Calculated properties

Interstitial Ar in wurtzite GaN (P63mc) was studied in DD-RSH-CAM (remark: the carriers may be the host's own; a lower state may be missing; this method missed its lab check on levels), where its PL band width W(300 K) for hole capture by the 0 state equals 0.61 eV.

Within DFT-HSE06, zirconium-site tantalum in ordered Hf₀.₅Zr₀.₅O₂ (P2₁) (alloy with an ordered atomic arrangement) (remark: this method missed its lab check on levels) is found to have a PL band width W(300 K) for hole capture by the 0 state of 0.65 eV.

Within DFT-HSE06, the carbon interstitial in zinc-blende ZnSe (remark: a lower state may be missing; this method missed its lab check on levels) is found to have an emission linewidth at 300 K for electron capture by the +1 charge state of 0.42 eV.

Within DFT-HSE06, oxygen-site nitrogen in cubic yttrium(III) oxide (remark: not checked against measurements) is found to have an emission linewidth at 300 K for electron capture by the 0 charge state of 0.64 eV.

Within DD-RSH-CAM, aluminum-site ruthenium in YAG (yttrium aluminum garnet) (Ia3̄d) (Wyckoff 16a site, 6-fold coordinated by O, mean neighbour distance 1.92 Å) is found to have an emission linewidth at 300 K for electron capture by the +1 charge state of 0.74 eV.

Se on O's site in hexagonal La2O3 (P-3m1) (on the 1a site with 6 La + 6 O neighbours at a mean 2.94 Å) was studied in DD-RSH-CAM (remark: not converged with the cell's size), where its PL band width W(300 K) for hole capture by the -1 state equals 0.62 eV.

N on O's site in HfO2 (Pca21) (on the 4a site with 3 Hf + 1 O neighbours at a mean 2.21 Å) was studied in DD-RSH-CAM (remark: this method missed its lab check on levels), where its emission linewidth at 300 K for electron capture by the 0 charge state equals 0.69 eV.

Within DD-RSH-CAM, the silver interstitial in anatase (titania) (remark: a lower state may be missing; this method missed its lab check on levels) is found to have a PL band width W(300 K) for hole capture by the +1 state of 0.70 eV.

The phosphorus interstitial in 2H-molybdenum ditelluride was studied in DD-RSH-CAM (remark: a lower state may be missing; not converged with the cell's size; this method missed its lab check on levels), where its PL band width W(300 K) for hole capture by the 0 state equals 0.18 eV.

Within DFT-HSE06, the manganese interstitial in 4H-silicon carbide (remark: a lower state may be missing; a charge may not be stable; this method missed its lab check on levels) is found to have a PL band width W(300 K) for hole capture by the -1 state of 0.44 eV.

Within DFT-HSE06, the hydrogen interstitial in tetragonal lead titanium oxide (P4mm) (remark: a lower state may be missing; a charge may not be stable) is found to have a PL band width W(300 K) for hole capture by the 0 state of 0.67 eV.

Boron-site cobalt in boron nitride (BN) (F4̄3m) was studied in DD-RSH-CAM (remark: this method missed its lab check on levels), where its emission linewidth at 300 K for electron capture by the 0 charge state equals 0.59 eV.

Within DD-RSH-CAM, indium at a substitutional site in cubic diamond (carbon) (remark: not converged with the cell's size; this method missed its lab check on levels) is found to have an emission linewidth at 300 K for electron capture by the 0 charge state of 0.35 eV.

Within DFT-HSE06, Mg on B's site in zinc-blende BP (F-43m) (remark: not checked against measurements) is found to have an emission linewidth at 300 K for electron capture by the 0 charge state of 0.27 eV.

Aluminum-site boron in corundum (aluminium oxide) was studied in DD-RSH-CAM, where its emission linewidth at 300 K for electron capture by the +1 charge state equals 0.90 eV.

Y on Ca's site in CaF2 (Fm-3m) was studied in DFT-HSE06 (remark: this method missed its lab check on levels), where its PL band width W(300 K) for hole capture by the 0 state equals 0.77 eV.

Hafnium-site arsenic in 1T-hafnium disulphide was studied in DFT-HSE06 (remark: may be too shallow; a less sure level; this method missed its lab check on levels), where its emission linewidth at 300 K for electron capture by the 0 charge state equals 0.34 eV.

Magnesium-site cerium in rock-salt magnesia was studied in DFT-HSE06 (remark: not checked against measurements), where its emission linewidth at 300 K for electron capture by the +2 charge state equals 0.82 eV.

Aluminum-site molybdenum in ordered Ga₀.₂₅Al₀.₇₅P (P4̄3m) (alloy with an ordered atomic arrangement) was studied in DD-RSH-CAM, where its PL band width W(300 K) for hole capture by the 0 state equals 0.28 eV.

Gallium-site gold in CuAu-ordered Ga₀.₅Al₀.₅As (P4̄m2) (alloy with an ordered atomic arrangement) was studied in DD-RSH-CAM, where its emission linewidth at 300 K for electron capture by the -1 charge state equals 0.21 eV.

Aluminum-site carbon in aluminum antimonide (AlSb) (F4̄3m) was studied in DD-RSH-CAM (remark: this method missed its lab check on levels), where its PL band width W(300 K) for hole capture by the -1 state equals 0.18 eV.

Within DD-RSH-CAM, zirconium-site cobalt in monoclinic zirconium oxide (remark: this method missed its lab check on levels) is found to have an emission linewidth at 300 K for electron capture by the -1 charge state of 0.75 eV.

Germanium-site silver in ordered Ge₀.₂₅Si₀.₇₅ (P4̄m2) (alloy with an ordered atomic arrangement) was studied in DD-RSH-CAM (remark: this method missed its lab check on levels), where its PL band width W(300 K) for hole capture by the -1 state equals 0.20 eV.

Within DFT-HSE06, Ag on Ga's site in α-Ga2O3 (R-3c) is found to have a PL band width W(300 K) for hole capture by the -1 state of 0.61 eV.

Cadmium-site zirconium in wurtzite cadmium(II) sulfide was studied in DD-RSH-CAM, where its PL band width W(300 K) for hole capture by the +1 state equals 0.38 eV.

Within DD-RSH-CAM, aluminum-site ruthenium in ordered In₀.₇₅Al₀.₂₅As (P4̄3m) (alloy with an ordered atomic arrangement) is found to have a PL band width W(300 K) for hole capture by the 0 state of 0.25 eV.

Within DD-RSH-CAM, K on Si's site in β-Si3N4 (P63/m) is found to have an emission linewidth at 300 K for electron capture by the -2 charge state of 0.74 eV.

Within DD-RSH-CAM, H on O's site in Si2ON2 (Cmc21) (remark: the carriers may be the host's own; a charge may not be stable; this method missed its lab check on levels) is found to have a PL band width W(300 K) for hole capture by the 0 state of 0.72 eV.

Within DFT-HSE06, oxygen-site hydrogen in ferroelectric lithium tantalate (R3c) (remark: this method missed its lab check on levels) is found to have a PL band width W(300 K) for hole capture by the 0 state of 0.72 eV.

Within DFT-HSE06, the nickel interstitial in ordered Sc₀.₁₂₅Al₀.₈₇₅N (Cm) (alloy with an ordered atomic arrangement) (remark: a lower state may be missing; this method missed its lab check on levels) is found to have a PL band width W(300 K) for hole capture by the 0 state of 0.61 eV.

Within DD-RSH-CAM, magnesium-site copper in magnesium aluminum oxide spinel (Fd3̄m) (remark: this method missed its lab check on levels) is found to have a PL band width W(300 K) for hole capture by the -1 state of 0.77 eV.

Beryllium-site yttrium in bromellite (beryllia) was studied in DFT-HSE06 (remark: the carriers may be the host's own; this method missed its lab check on levels), where its PL band width W(300 K) for hole capture by the 0 state equals 0.80 eV.